First-principles data

Task: estimate the r²SCAN result for an O atom (bonded to 2 In and 1 Zn at 1.91 to 2.07 Å) in amorphous InGaZnO4 (cooled at 270 K/ps) (defect-free, quenched sample 2) (remark: such values missed their lab check; a learned potential made the glass).
Answer: electric quadrupole coupling constant C_Q of the O-17 nucleus 4.60 MHz and EFG tensor asymmetry 0.64